Simulation summary

formula & space group & case & theory & remark & γ$_{surf}$ [J/m^2] & experiment \\
\hline
L11 PtAg(10-10) surface & - & 5.7 Å thick film & EAM (force field) & - & 1.83 & - \\
WMoSi$_{4}$(100) surface & No. 12 & 15.7 Å thick film & DFT (PBE) & - & 2.39 & - \\
Ti$_{2}$CN(110) surface & No. 123 & 4.2 Å thick film & DFT (PBE) & doubtful: it includes the strain energy of another functional's geometry & 1.50 & - \\
rock-salt YN & Fm-3m & (001) surface, 7.3 Å film & DFT (LDA) & doubtful: it includes the strain energy of another functional's geometry & 1.30 & - \\
PdPtS$_{2}$(110) surface & No. 25 & 15.1 Å thick film & DFT (PBE) & doubtful: it includes the strain energy of another functional's geometry & 0.68 & - \\
PtCuSn2 & P-3m1 & (10-10) surface, 10.6 Å film & DFT (LDA) & - & 1.13 & - \\
α-Zr(0001) surface & No. 194 & 10.3 Å thick film & DFT (PBE) & - & 1.62 & Zr (α (hcp), P63/mmc): mean surface energy 1.9 J/m² \\
alpha-LiAlO$_{2}$(11-20) surface & No. 166 & 7.1 Å thick film & revPBE & doubtful: it includes the strain energy of another functional's geometry & 2.11 & - \\
α-quartz SiO$_{2}$(0001) surface & - & 5.4 Å thick film & DFT (PBEsol) & - & 2.39 & SiO2 (quartz, P3121): mean surface energy 0.78 J/m² (powder) \\
Mg$_{3}$Zn$_{2}$O$_{5}$(110) surface & No. 139 & 8.6 Å thick film & rigid-ion Morse (force field) & - & 1.06 & - \\
4H-Au(0001) surface & No. 194 & 11.9 Å thick film & EAM (force field) & - & 0.78 & Au (Fm-3m): mean surface energy 1.4 J/m² (solid-vapor) \\
Ru$_{2}$PtNi(110) surface & No. 47 & 8.7 Å thick film & DFT (r2SCAN) & - & 2.15 & - \\